Calculated properties

LDA run on monoclinic CoTeCl in P21/m (remark: doubtful: it includes the strain energy of another functional's geometry) finished: heat of formation = -0.46 eV atom⁻¹
HSE run on TiTaRu2Si4 in P4mm (remark: doubtful: it includes the strain energy of another functional's geometry) finished: heat of formation = -0.48 eV atom⁻¹
PET-MAD-S 1.6 (machine-learned potential) run on monoclinic Ba2HfZrSb4 in P2/m finished: heat of formation = -0.98 eV atom⁻¹
HSE run on rhombohedral Hf2Ti2NbN5 in R-3m finished: heat of formation = -1.64 eV atom⁻¹
MS2 run on CrB3 in R-3m (remark: doubtful: it includes the strain energy of another functional's geometry) finished: heat of formation = -0.17 eV atom⁻¹
r²SCAN run on tetragonal BaMg2Ag3 in P4/mmm finished: heat of formation = -0.13 eV atom⁻¹
mBEEF run on orthorhombic Cu3AsSeS3 in Amm2 (remark: doubtful: it includes the strain energy of another functional's geometry) finished: heat of formation = -0.20 eV atom⁻¹
HSE run on W2Se3Te in R3m (remark: doubtful: it includes the strain energy of another functional's geometry) finished: heat of formation = -0.44 eV atom⁻¹
OFR2 run on monoclinic FePtNi4 in C2/m (remark: doubtful: it includes the strain energy of another functional's geometry) finished: heat of formation = -0.11 eV atom⁻¹
MS2 run on monoclinic MgPbSn2Se4 in P2/m (remark: doubtful: it includes the strain energy of another functional's geometry) finished: heat of formation = -0.61 eV atom⁻¹
PET-OMat-S (machine-learned potential) run on Ti2RhNiAg2Al2 in Fmm2 finished: heat of formation = -0.33 eV atom⁻¹
r²SCAN run on monoclinic Ag2HgSiS2Te2 in C2 finished: heat of formation = -0.27 eV atom⁻¹